At the r2SCAN level, Mg2RhAg (space group P4/mmm) (remark: metallic, and in good metals electrons carry most of the heat) shows a bulk/shear modulus ratio of 3.40, a longitudinal acoustic velocity of 4.52 km s⁻¹, a shear-wave speed cs of 2.08 km s⁻¹, a mean sound velocity vm of 2.34 km s⁻¹, a θD of 276 K and a theoretical minimum κL of 0.76 W/(m·K).